Calculated properties

Si2P4O3F2 in C2, monoclinic was studied in r2SCAN meta-GGA, where its net moment equals 0.00 μB/atom. LaIO4 in C222_1, orthorhombic was studied in r2SCAN+rVV10, where its net moment equals 0.00 μB/atom.